{"compound": "Al", "space_group": "Fm-3m, cubic", "system": "(111) cleavage with B occupying interstitial sites on the fracture plane, 3.63 B per nm² or 1 per 4 primitive cells of the plane, neutral cell, cut between atomic planes 2.30 Å apart", "method": "r2SCAN+rVV10 on r2SCAN geometries", "remark": "not checked against measurements", "change in relaxed work of separation per B atom (bulk-to-surface segregation energy, negative if embrittling) [eV]": -0.10, "change in relaxed work of separation ΔW_sep/W_sep,0 relative to the pure crystal [%]": -2.7, "relaxed work of separation W_sep (both surfaces combined) [J/m^2]": 2.14}